DFT results

With HSE, we obtain for triclinic MgCu2Zn10 intermetallic (#2) a DOS within ~0.4 eV of EF of 0.236 states/eV per atom.
Calculations on a Fe-for-Ni substitution in tetragonal MnPd6Ni intermetallic (#123) (1 in 4) with GGA-PBEsol yield a DOS within ~0.4 eV of EF of 1.200 states/eV per atom, a spin polarisation near the Fermi level of -18.39 %, a total spin magnetic moment of the cell of 26.67 Bohr magnetons and a largest on-site spin moment of 3.922 Bohr magnetons.
Calculations on Hg substituting for Cu in CuHf2Bi3 (P-4m2) (1 in 4) with MGGAC yield a DOS within ~0.4 eV of EF of 0.518 states/eV per atom.
Calculations on Fe substituting for Cu (next to 1 Au, 1 Cu and 6 Sn) in AuCuSn2 (R-3) (1 in 6) with r²SCAN yield a DOS within ~0.4 eV of EF of 0.364 states/eV per atom, a spin polarisation near the Fermi level of -11.75 %, a total spin magnetic moment of the cell of 2.356 Bohr magnetons and a largest on-site spin moment of 2.653 Bohr magnetons.
With rMS-RPBEl, we obtain for the neutral Ar interstitial in tetragonal Ca6AuAg intermetallic (#139) (32-atom cell) a DOS within ~0.4 eV of EF of 0.818 states/eV per atom.
With TASK, we obtain for rhombohedral Mg2Ta2Ir3 intermetallic (#166) a DOS within ~0.4 eV of EF of 0.307 states/eV per atom.
Calculations on a neutral vacant Hf site in tetragonal hafnium titanium carbide (HfTi2C3) (#139) (30-atom cell) with AM05 yield a DOS within ~0.4 eV of EF of 0.263 states/eV per atom.
With TPSS, we obtain for monoclinic AlInBAs3 (#6) a DOS within ~0.4 eV of EF of 0.047 states/eV per atom.